Computed values

Compound; Symmetry; Method; Result
monoclinic Ba₂SrGe₁₂O₂₇; C2, monoclinic; r2SCAN shifted to the HSE06 gap; "RI (long-wavelength limit) 1.76; high-frequency dielectric constant 3.09; real refractive index (589 nm) 1.78; long-wavelength birefringence 0.005; birefringence value (Δn) at λ = 589 nm 0.005; νd 52"
monoclinic ordered Hg₀.₅Cd₀.₅GeO₃; C2/c, monoclinic; r2SCAN shifted to the HSE06 gap; "RI (long-wavelength limit) 1.89; high-frequency dielectric constant 3.59; real refractive index (589 nm) 1.94; long-wavelength birefringence 0.106; birefringence value (Δn) at λ = 589 nm 0.112; νd 29"
monoclinic Na₂ZnCoF₆; P2₁/c, monoclinic; r2SCAN+U shifted to the HSE06 gap; "RI (long-wavelength limit) 1.46; high-frequency dielectric constant 2.14; real refractive index (589 nm) 1.47; long-wavelength birefringence 0.003; birefringence value (Δn) at λ = 589 nm 0.003; νd 74"
cubic Ra₂Sn; Fm3̄m, cubic; r2SCAN shifted to the HSE06 gap; "RI (long-wavelength limit) 3.45; high-frequency dielectric constant 11.9; real refractive index (589 nm) 4.00; E_onset (direct absorption, α = 1/μm) 0.58 eV; calculated absorption edge offset above Eg 0.35 eV; E_onset (direct absorption, α = 10/μm) 1.50 eV"